With r²SCAN, we obtain for the neutral S vacancy (V(S)) (4-fold site) in AuHf4S8 (space group I-4m2) (26-atom cell) a density of states N(E) averaged over approximately EF ± 0.4 eV of 0.312 states/eV per atom.
With r²SCAN, we obtain for In2Au3Pd4 (space group C2/m) a density of states N(E) averaged over approximately EF ± 0.4 eV of 0.315 states/eV per atom, an isotropic shear modulus μ (Hill approximation) of 34.77 GPa, a VRH-averaged elastic modulus E of 96.87 GPa, a Poisson's ratio (Hill) of 0.393, a vL (polycrystal) of 3.799 km s⁻¹ and a polycrystalline shear wave velocity of 1.595 km s⁻¹.
With HSE06, we obtain for a Zn substitutional on Ni (Zn(Ni)) in Sn2CuNiPd4 (space group Pmmm) (1 in 4) a density of states N(E) averaged over approximately EF ± 0.4 eV of 0.344 states/eV per atom.
With r²SCAN+rVV10, we obtain for an Ir substitutional on Ru (Ir(Ru)) in RuCaBN (space group P4/nmm) (12.5% Ir) a density of states N(E) averaged over approximately EF ± 0.4 eV of 0.453 states/eV per atom.